Simulation summary

According to a mean-field microkinetic model on optB88-vdW//rev-vdW-DF2 (worse than guessing on published processes), Ti(CH3CH(CH3)O)4/SiH3N(CH3)2 thermal ALD of TiSi2 on Si-terminated C49-TiSi2(021) (a < c < b setting) (doses: 10 Pa for 2 s then 100 Pa for 10 s, with 5 s purges) (remark: this model missed its lab check; growth from the precursor alone may be false; the model has no sink for the precursor's carbon, so any that stays limits growth; no growth of TiSi2, with solid SiC favoured; that may be false, as this functional puts deposition too far uphill) has a net Si GPC at 300 °C of 0.00 atoms/nm², a net Ti GPC at 300 °C of 0.00 atoms/nm², a net Si GPC at 400 °C of 0.00 atoms/nm² and a net Ti GPC at 400 °C of 0.00 atoms/nm².